cubic Yb in No. 225 / r2SCAN, with the LDA for the positron / defect-free positron lifetime τ<sub>bulk</sub> 224 ps